[r²SCAN+rVV10] Ba8As5Br in I-4: cell volume per atom = 35.1 Å³/atom